Compound	Space group	Case	Theory	Remark	Result
near-interface Si dangling bond backed by three O, SiO2 on Si0.75Ge0.25(110) strained to Si	-	4.3 Å into the amorphous SiO2 from interface 2, total charge 0, reaction: Si-H + H′2 → Si-H′ + HH′	DFT (r2SCAN)	one path at one site in one model; only H's modes are counted; the same calculation in HSE06 missed its lab check	ZPE(TS) − ZPE(initial state), H isotope 0.019 eV; zero-point energy contribution to the forward reaction barrier for deuterium 0.013 eV; ΔZPE of the reverse barrier with hydrogen 0.016 eV; ΔE_ZPE,rev (D) 0.011 eV; zero-point energy of the products minus that of the reactants, with hydrogen 0.003 eV; ZPE correction to the reaction energy (D) 0.002 eV
unfunctionalized GaN(10-10)	-	ordered monolayer of the phosphonic acid C8H19O3P (R-PO(OH)2 → RPO3H* + H*, R = octyl, H* on a surface anion), 2.43 molecules per square nanometre, with 2 in the computational cell	rev-vdW-DF2	this kind of calculation missed its lab check; protons moved, so the layer isn't quite the equation's product	monolayer thickness d between the uppermost atoms of the uncoated substrate and of the molecules, neglecting H 7.2 Å
amorphous In-Ga-Zn-O (In:Ga:Zn = 1:2:1)	-	O atom (bonded to 1 In and 2 Ga; 3.83 Å from the defect) at interstitial H (charge -1; as a hydroxyl; nearest metals Ga at 2.5 Å, In at 2.7 Å, In at 3.0 Å, Ga at 3.1 Å and Zn at 3.1 Å)	DFT (r2SCAN)	not checked against measurements; a learned potential made the glass; it may ionize in a larger cell; metals trap two of the electrons, and in HSE06 such forms are almost never as stable as charge +1; without the cell's charged background, about 0.2 eV higher per unit of positive charge; with the core hole its sign may differ	O 1s binding energy shift in the initial-state approximation, relative to the O mean in the pristine film 0.18 eV; initial-state O 1s core-level binding energy shift relative to the same atom in the defect-free structure 0.02 eV
aqueous cleavage of the Hf-N bond of Hf(NH2)3-NHHf(NH2)3 (a cluster model of a nitrogen-rich nitride of Hf) by F⁻	-	pathway other than the lowest located, new ligand first coordinates at the metal center, 3 additional waters treated explicitly, 1 molar etchant	PBE0-D3(BJ)/SMD//B3LYP-D4	this method missed its lab check; rough, as a constrained structure stands in for a saddle; the metal has fewer neighbors than in many solids, so may react far more easily than its film; the metal may hold too few waters; ωB97M-V's barriers on metals are below measured ones; forms with a further bridge, which can be much lower, were left out	Gibbs free energy barrier at 25 °C (largest rise from the reactants or any preceding minimum) 56.3 kJ mol⁻¹
isolated slab with 6 metal-atom layers built from bulk ferroelectric Pca21 Hf0.5Zr0.5O2 in the (010) orientation	-	polar axis c, Hf and Zr in alternate planes, 2×1 cell, bare, doped with 1 La for Hf and 1 interstitial H per 53 Å² cell, dopants in the middle layers	r²SCAN on r²SCAN+rVV10 geometries	not checked against measurements; the doped film is only metastable; includes a lasting rearrangement of the host	E_sol (from H2O and hexagonal La2O3, releasing m-HfO2) -0.400 eV per La; absolute change on doping in the vacuum-level difference between the two faces 0.43 eV
single Pb adatom on 1L-MoSe2	-	-	HSE06//r²SCAN+rVV10	the same calculation in r2SCAN+rVV10 missed its lab check on barriers	adatom migration barrier for hopping in the most favourable direction 0.149 eV
(0001) surface of β-Si3N4 with 6.0 NH2 nm⁻² and 6.0 NH nm⁻²	-	etch step (*N)2SiF2 + HF(g) + NH3(g) → (*N)SiF3 + *NH + NH3(g) (HF breaking the Si-N back bond, with NH3 as the proton's relay; once the site has reacted with 1 HF; the site also has a dative bond to *NH2), A = 1.50 nm² per surface cell	r²SCAN+rVV10	not checked against measurements; a better way to the gas may need less	desorption energy of the volatile product 0.38 eV
Rh	Fm-3m	cleavage through a sheet of Cr on Rh sites in the (111) plane, 4.0 Cr per nm² or 1 per 4 primitive cells of the plane, neutral cell, cut between atomic planes 2.19 Å apart	DFT (r2SCAN)	r2SCAN probably overstates the clean faces' magnetism	largest site magnetic moment with the two halves pulled rigidly apart by 0.25 Å 2.78 Bohr magnetons; largest site magnetic moment with the two halves pulled rigidly apart by 0.45 Å 2.87 Bohr magnetons; largest site magnetic moment with the two halves pulled rigidly apart by 0.65 Å 2.93 Bohr magnetons; largest site magnetic moment with the two halves pulled rigidly apart by 0.9 Å 2.98 Bohr magnetons; largest site magnetic moment with the two halves pulled rigidly apart by 1.4 Å 3.04 Bohr magnetons; largest site magnetic moment with the two halves pulled rigidly apart by 2.2 Å 3.06 Bohr magnetons
Se-for-N substitution at a threefold N bonded to three Ga, close to the interface between Si3N4 and the polar faces of GaN	-	d = 1.1 Å into GaN, interface 2: N-polar GaN(000-1)/Si3N4	TASK	one site in one model; shallow levels aren't counted; the defect moves or rebonds away from this site; its depth differs with its charge	preferred charge state in the p-type limit (Fermi level at the GaN VBM) 2 e; charge state with the lowest formation energy for E_F at the CBM of GaN 0.00 e
non-crystalline In-Ga oxide of metal composition In:Ga = 1:5	-	Ga atom (with a share of the trapped electrons; neighbours O at 1.97, 2.00, 2.08 and 2.10 Å; nearest metal Ga at 2.52 Å; 1.55 Å from the defect) at an O vacancy with one H 2.2 Å away (charge -1; as H on metal; the missing O was bonded to 3 Ga; the metals nearest to the vacant site are Ga at 1.5 Å, Ga at 1.6 Å, Ga at 2.2 Å, In at 3.2 Å and Ga at 3.4 Å)	HSE06 on r²SCAN geometries	such values missed their lab check; a learned potential made the glass; metals trap two of the electrons, and in HSE06 such forms are almost never as stable as charge +1	⁷¹Ga quadrupole coupling constant (C_Q) -13.2 MHz; quadrupolar asymmetry parameter η_Q 0.57
amorphous In-Ga-Zn-O (In:Ga:Zn = 3:2:1)	-	O atom (bonded to 1 Ga and 2 Zn at 1.80 to 1.95 Å), quenched sample no. 6, free of defects	DFT (r2SCAN)	such values missed their lab check; a learned potential made the glass; the sign means little, as η is near 1	C_Q(¹⁷O) -4.18 MHz; quadrupolar asymmetry parameter η_Q 0.93
first intermediate along the aqueous F⁻-mediated breaking of the Si-Si bond in Si(SiH3)F2-SiH3 (model cluster for silicon)	-	6 further explicit waters, etchant at 1 mol/L, associative path; at this point: adduct	ωB97M-V/SMD//B3LYP-D4	-	Si(central)–Si(leaving) Wiberg index 0.81; IAO partial charge of the central Si 1.31 e; intrinsic atomic orbital (IAO) charge of the departing silicon 0.20 e; new-bond Si–O Wiberg index 0.36
the first intermediate in the aqueous cleavage of the Si-Ge bond of Si(SiH3)2(OH)-GeH3 (a cluster model of SiGe) by OH⁻	-	3 further explicit waters, etchant at 1 mol/L, associative path; at this point: adduct	ωB97M-V/SMD//B3LYP-D4	-	Wiberg bond index of the Si–Ge bond to the leaving group 0.39; IAO partial charge of the central Si 0.94 e; intrinsic atomic orbital (IAO) charge of the departing germanium -0.20 e
Ga dangling bond with two As and one O back-bond near the Al2O3/cation-terminated In0.5Ga0.5As(001) interface	-	0.5 Å into the In0.5Ga0.5As from interface 2, the lower cation-terminated (001) face of In0.5Ga0.5As against Al2O3, total charge 0, reaction: Ga-F + H2O → Ga-OH + HF	r²SCAN+rVV10	one path at one site in one model; an end point may not be fully relaxed; the path dips below its end; not checked against measurements	final-state energy E_FS measured from the neutral passivated site and gas-phase H2O at infinite separation -0.22 eV
amorphous In-Ga oxide (In:Ga = 3:1)	-	O atom (bonded to 4 In; 3.89 Å from the defect) at an O vacancy holding two H (charge +2; as one H on metal and a hydroxyl; the missing O was bonded to 2 In and 2 Ga; nearest metals Ga at 1.8 Å, In at 2.4 Å, Ga at 2.4 Å, In at 2.4 Å and Ga at 3.4 Å)	DFT (r2SCAN)	such values missed their lab check; a learned potential made the glass	C_Q(¹⁷O) -1.97 MHz; quadrupolar asymmetry parameter η_Q 0.78
bulk SnF4	I4/mmm	etch reaction SnF4(s) + 3 H2O(g) → SnF(OH)3(g) + 3 HF(g)	HSE06-D3(BJ)//r²SCAN+rVV10	only r2SCAN+rVV10 has a lab check's verdict	ΔE_overall per atom removed 2.42 eV